Simulation summary

1. Cu2Zn3 (Fdd2), (100) surface plane, 8.7 Å thin film: GGA-PBEsol surface energy 1.14 J m-2
2. Nb2WMoC4 (P3m1), (11-20) surface, 7.4 Å film: GGA-PBEsol surface energy 3.25 J m-2
3. Pd2Cu7 (P-31m), (10-10) surface plane, 7.8 Å thin film: GGA-PBEsol surface energy 1.89 J m-2
4. SrFeRhAs2 (I-4m2), (100) surface, 4.0 Å film: HSE (remark: doubtful: it includes the strain energy of another functional's geometry) surface energy 0.44 J m-2
5. Rb2WBr6 (Fm-3m), (111) surface, 17.9 Å film: r2SCAN+SOC (remark: doubtful: it includes the strain energy of another functional's geometry) surface energy 0.09 J m-2
6. Mn3Fe4 (C2/m), (110) surface, 11.4 Å film: HSE (remark: doubtful: it includes the strain energy of another functional's geometry) surface energy 2.08 J m-2
7. CuSn2 (Fm-3m), (311) surface plane, 9.6 Å thin film: HSE (remark: doubtful: it includes the strain energy of another functional's geometry) surface energy 0.55 J m-2
8. ordered Hf1.5Zr0.5Rh (P4/mmm), (110) surface plane, 4.6 Å thin film: r²SCAN surface energy 1.66 J m-2